Simulation summary

ordered Mg₀.₅Zn₀.₅O in P3m1 by DFT-PBEsol (remark: without LO-TO splitting) -> highest Γ-point phonon frequency 535 cm⁻¹